DFT results

Sr2VMoO6 (space group I4/mmm) was studied in r2SCAN+U, where its shortest Mo–O bond length equals 1.92 Å, its shortest V–O bond length equals 1.95 Å and its shortest Sr–O bond length equals 2.78 Å.
Within r2SCAN meta-GGA, PdYP (space group #194) is found to have a shortest Pd–P bond length of 2.40 Å and a shortest Y–Pd bond length of 3.05 Å.
Within r2SCAN meta-GGA, InAu (space group #194) is found to have an Au–Au nearest-neighbor distance of 2.82 Å and a shortest Au–In bond length of 2.84 Å.
W2GdLiO8 (space group #13) was studied in r2SCAN meta-GGA, where its shortest W–O bond length equals 1.77 Å, its shortest Li–O bond length equals 2.06 Å and its shortest Gd–O bond length equals 2.25 Å.
Ba8Y3Pt4O18 (space group Pm-3m) was studied in r2SCAN meta-GGA, where its shortest Pt–O bond length equals 2.00 Å, its shortest Y–O bond length equals 2.20 Å and its shortest Ba–O bond length equals 2.81 Å.
PtNi3Sr2Sb4 (space group #115) was studied in r2SCAN meta-GGA, where its shortest Ni–Sb bond length equals 2.55 Å, its shortest Pt–Sb bond length equals 2.66 Å and its shortest Sr–Ni bond length equals 3.39 Å.
Within r2SCAN+U+rVV10, CoNaCsCl4 (space group #11) is found to have a shortest Co–Cl bond length of 2.24 Å, a shortest Na–Cl bond length of 2.71 Å and a shortest Cs–Cl bond length of 3.29 Å.
Within r2SCAN+U, Np2NiK3O9 (space group #156) is found to have a shortest Np–O bond length of 1.97 Å, a shortest Ni–O bond length of 2.06 Å and a shortest K–O bond length of 2.86 Å.
Ag2Ba5N2 (space group #12) was studied in r2SCAN+rVV10, where its shortest Ba–N bond length equals 2.41 Å and its Ag–Ag nearest-neighbor distance equals 2.74 Å.
ULiK2Te4 (space group #10) was studied in r2SCAN+rVV10, where its shortest U–Te bond length equals 2.92 Å, its shortest Li–Te bond length equals 3.02 Å and its shortest K–Te bond length equals 3.44 Å.
Within r2SCAN+U, FeYSr2O5 (space group #36) is found to have a shortest Fe–O bond length of 1.87 Å, a shortest Y–O bond length of 2.25 Å and a shortest Sr–O bond length of 2.52 Å.
Within r2SCAN+rVV10, Ba2As2Te5 (space group #4) is found to have a shortest As–Te bond length of 2.60 Å and a shortest Ba–Te bond length of 3.46 Å.
Within r2SCAN meta-GGA, YMn4Se8 (space group R-3m) is found to have a shortest Mn–Se bond length of 2.54 Å and a shortest Y–Se bond length of 2.82 Å.
Cs2V2O9P2 (space group #2) was studied in r2SCAN+U, where its shortest P–O bond length equals 1.49 Å, its shortest V–O bond length equals 1.81 Å and its shortest Cs–O bond length equals 2.97 Å.
Hf2WAu (space group P4/mmm) was studied in r2SCAN meta-GGA, where its shortest Hf–W bond length equals 2.85 Å and its shortest Hf–Au bond length equals 2.96 Å.
Cs3H2I (space group #164) was studied in r2SCAN+rVV10, where its shortest Cs–H bond length equals 3.22 Å and its shortest Cs–I bond length equals 3.75 Å.